Calculated properties

crystal; case; method; remark; result
short-circuited TiN(111)/Al0.67Sc0.33N(0001)/TiN(111) capacitor with a wurtzite film and Ti-terminated electrodes; 8 cation planes thick, ordered alloy with zigzag chains of the rarer cation, rock-salt TiN strained to fit the film, single domain, with Mg in place of all the outermost cations at its top interface, polarized toward the top interface; r2SCAN+rVV10; "not checked against measurements; the electrode is strained by up to 5.6%; an interface reacted"; "zero-field Pz of the mid-film structure (layered hexagonal reference) 109.0 μC cm⁻²; electric displacement at the centre of the film 111.0 μC cm⁻²; out-of-plane strain εzz in the middle of the film (vs. bulk at the same in-plane lattice constants) 0.4 %"
OH on EtCp-precovered Mo(110) (2.3 EtCp/nm²); surface cell area 1.75 nm²; rev-vdW-DF2; -; "nearest surface Mo distance from adsorbate O 2.14 Å; O–H bond distance in the adsorbate 0.98 Å"
α-cristobalite SiO2(101) with a single-silanol surface concentration of 4.9 × 10¹⁴ cm⁻²; "reaction O-SiH3* + HCOOH → O-SiH2(O2CH)* + H2 (co-reactant's ligand exchange; following O-H* + SiH3(NiPr2) → O-SiH3* + HNiPr2; the grafted Si is bonded to one O of the surface), 1.63 nm² supercell"; rev-vdW-DF2//r2SCAN+rVV10; r2SCAN+rVV10 missed its lab check on barriers; "forward barrier from the adsorbed state 1.23 eV; saddle-point energy relative to the reactant asymptote 0.50 eV; transition-state energy relative to the adsorbed products 1.37 eV"
reaction Ru(dmpd)2* + H* → Ru(dmpd)* + Hdmpd* on Ru(10-11); Hdmpd: 2,4-dimethyl-1,3-pentadiene, dmpd: 2,4-dimethylpentadienyl; harmonic transition-state theory on rev-vdW-DF2; "this method missed its lab check on barriers; the path may rise further; a lower path, on which other bonds change too, may exist; only an estimate, as no saddle converged"; "log10 of the forward rate constant in s⁻¹ at 200 °C, per site at unit coverages 9.3; log10 of the forward rate constant in s⁻¹ at 300 °C, per site at unit coverages 9.9; log10 of the forward rate constant in s⁻¹ at 400 °C, per site at unit coverages 10.3; 300 °C reverse rate constant per site at unit coverages, log10(k/s⁻¹) -18.4"